When cubic gallium arsenide (+1.2% uniaxial strain along [110]) is calculated with PET-OMAD-S (machine-learned potential), the ΔE vs. the undeformed cell is 0.987 meV/atom and the axial stress under uniaxial loading (tensile positive) is 1.155 GPa. When AgSn3 (P-6m2) is calculated with optB88-vdW, the formation energy per atom is 0.10 eV per atom. When Au$_3$Pb (Pm$\bar{3}$m) is calculated with DFT-PBEsol, the bulk elastic modulus is 112 GPa. Experimentally, unstrained TiB2 (P6/mmm) has a resistivity of 6.7 μΩ cm (single crystal, 298 K, 16.5 and 90 deg orientation to growth axis) and a resistivity of 6.5 μΩ cm (single crystal, along c, 293 K). When AlB2-type titanium diboride (P6/mmm) (+1% biaxial strain in the (0001) plane) is calculated with DFT-r2SCAN, the minimum optical phonon frequency ω$_{min}$ at the Γ point (imaginary modes negative) is 511.2 1/cm, the basal-plane resistivity due to electron-phonon scattering at 300 K is 7.035 μΩ cm, the phonon contribution to the c-axis resistivity at 300 K is 8.598 μΩ cm, the λ$_e$-ph is 0.125 and the electron mean free path (EMFP) at 300 K is 36.57 nm. We ran DFT-PBE on ScInAl$_2$N$_4$ (R3m) and found that its theoretical bandgap energy is 1.59 eV. When beryllium telluride (BeTe) (F$\bar{4}$3m) (+1% uniaxial strain along [111], other dimensions held) is calculated with PBE+D3(BJ), the conduction-band effective mass is 0.29 m0. We ran DFT-PBEsol on RhPtRuAl$_3$ (P4mm) and found that its N(E) within ~0.2 eV of E$_F$ is 0.226 states/eV per atom, its G$_{VRH}$ is 99.86 GPa, its Young's modulus E in the Hill approximation is 259.1 GPa, its elastic constant C$_{11}$ is 306.9 GPa, its elastic constant C$_{12}$ is 191.1 GPa and its elastic constant C$_{13}$ is 135.5 GPa. When ZnAgSb (F$\bar{4}$3m) is calculated with revTPSS, the theoretical bandgap energy is 0.00 eV.